Calculated properties

* bare MgO(100), surface Mg atom (bonded to 5 O, and to Si of the adsorbate; 0.1 Å above the adsorbate-free surface's top heavy atom) beside the adsorbed product of the step Si2Cl6 → SiCl3* + SiCl3* (SiCl3 = trichlorosilyl), coverage 0.71 per nm²: HSE06 ΔSCF on r2SCAN+rVV10 geometries (remark: its lab check passed, but had no case like this; its calibration, in a metal, may not carry over; the product may have lower forms) Mg 2p3/2 BE (vs. E_vac of the adsorbate-free surface, one-point calibration to experiment) 53.78 eV